First-principles data

| crystal | space group | case | method | remark | result |
|---|---|---|---|---|---|
| cubic strontium hexafluorozirconate (SrZrF$_6$) | Fm$\bar{3}$m, no. 225 | - | GGA-PBEsol | without LO-TO splitting | highest zone-center phonon 611 cm⁻¹ |
| HgZn4Te5 | R3m | +3% uniaxial strain along [1-100], other dimensions held | vdW-DF-C09 | - | calculated smallest direct gap 0.499 eV |